DFT results

cubic LiIr$_2$Ge [Fm$\bar{3}$m] by r²SCAN => magnetization M 0.00 Bohr magnetons per atom
NaSrCu2ScZrSe6 [P21] by r²SCAN => magnetization M 0.00 Bohr magnetons per atom
rhombohedral Sc$_6$UO$_{12}$ [R$\bar{3}$] by r²SCAN => magnetization M 0.00 Bohr magnetons per atom
monoclinic YBe$_2$B$_{13}$ [C2/m] by r2SCAN+rVV10 => magnetization M 0.00 Bohr magnetons per atom
tetragonal InPS$_4$ [I$\bar{4}$] by HSE => magnetization M 0.00 Bohr magnetons per atom
MgNiSiO4 [P4122] by r2SCAN+U => magnetization M 0.00 Bohr magnetons per atom
rhombohedral La$_3$Se$_2$F$_2$ [R$\bar{3}$m] by r²SCAN => magnetization M 0.00 Bohr magnetons per atom
triclinic Ga$_{16}$Sn$_7$RuO$_{40}$ [P1] by r2SCANh (remark: the magnetic order is undecided) => magnetization M 0.03 Bohr magnetons per atom
KBaSiTe3 [C2/m] by r²SCAN => magnetization M 0.00 Bohr magnetons per atom
orthorhombic rubidium orthophosphate (Rb$_3$PO$_4$) [Pmmn] by r²SCAN => magnetization M 0.00 Bohr magnetons per atom
monoclinic SnSi$_2$O$_5$ [P2$_1$/c] by HSE => magnetization M 0.00 Bohr magnetons per atom
MgGa2Te4 [R-3m] by HSE06+D3 => magnetization M 0.00 Bohr magnetons per atom
half-Heusler MnIrSb by r²SCAN (remark: the magnetic order is undecided) => magnetization M 1.15 Bohr magnetons per atom [experiment: saturation moment per atom = 1.27 μB (C1_b half-Heusler)]
rhombohedral ordered In$_{1.5}$Al$_{0.5}$O$_3$ [R3] by HSE => magnetization M 0.00 Bohr magnetons per atom
orthorhombic Cu$_3$Mo$_2$O$_9$ [Pnma] by r²SCAN => magnetization M 0.00 Bohr magnetons per atom
hexagonal TlHf$_2$GeTe$_2$ [P6$_3$/mmc] by r2SCAN+rVV10 => magnetization M 0.00 Bohr magnetons per atom